First-principles data

tetragonal YAlN₂ (P-4m2); MS2; electron band mass: 0.28 m_e
trigonal Sn₃S₅Se (P3m1), -2.25% biaxial strain in the (0001) plane, other dimensions held; PBEsol; electron band mass: 0.32 m_e
Ge3Si3N8 (C2); PBEsol; electron band mass: 0.37 m_e
monoclinic GeSi₂N₄ (Pm), -0.5% biaxial strain in the (100) plane; PBEsol; electron band mass: 0.40 m_e
monoclinic Rb₄Si₂GeCS₂ (Cm), +2.4% uniaxial strain along [100], other dimensions held; PBE+D3; electron band mass: 0.26 m_e
rhombohedral LaSb₅O₁₂ (R-3m), -2.4% biaxial strain in the (0001) plane; PBEsol; electron band mass: 1.08 m_e
tetragonal ordered Hf₀.₅Zr₀.₅Se₂ (P-4m2); WC (remark: doubtful: the gap is so narrow that the bands may be inverted); electron band mass: 0.43 m_e
rhombohedral ordered PbHf₀.₅Ti₀.₅O₃ (R3m), +1% biaxial strain in the (11-20) plane; GLLB-SC; electron band mass: 1.36 m_e
HfSnCl8 (P2), -4.5% uniaxial strain along [100]; PBE+D3(BJ) (remark: doubtful); electron band mass: 3.42 m_e
rhombohedral ordered AgTa₀.₅Nb₀.₅O₃ (R3); PBEsol; electron band mass: 0.61 m_e
monoclinic Sc₃BN₄ (Pm); optB86b-vdW; electron band mass: 0.89 m_e
trigonal ZrSiC₂ (P3m1); PBEsol (remark: doubtful); electron band mass: 0.59 m_e
orthorhombic InGa₂PAs₂ (Imm2), -2% biaxial strain in the (001) plane; PBEsol; electron band mass: 0.03 m_e
rhombohedral Mg₂TiSiO₆ (R3), -0.8% biaxial strain in the (10-10) plane; r²SCAN; electron band mass: 2.47 m_e
orthorhombic GaAl₂P₃ (C222), -3% biaxial strain in the (010) plane; PBEsol (remark: doubtful); electron band mass: 0.34 m_e
trigonal Al₆As₅Sb (P3m1), -0.5% biaxial strain in the (0001) plane; PBE; electron band mass: 0.33 m_e
Na2GeO3 (Cmc21), +1.5% biaxial strain in the (001) plane; r²SCAN; electron band mass: 0.43 m_e
monoclinic ScCu₃In₂O₆ (C2/m); PBEsol; electron band mass: 0.54 m_e
trigonal HfZrTiO₆ (P3m1); PBEsol; electron band mass: 1.85 m_e
orthorhombic Sn₂BiTaO₆ (Amm2); r²SCAN; electron band mass: 1.00 m_e
trigonal ordered Mg₀.₅Zn₀.₅Se (P3m1); vdW-DF-cx; electron band mass: 0.14 m_e
Sr2SbTaO6 (I4/m); PBE; electron band mass: 0.52 m_e
Al2AsSb (P3m1); MS2; electron band mass: 0.15 m_e
rhombohedral PbZnSe₂ (R3m); rev-vdW-DF2; electron band mass: 0.23 m_e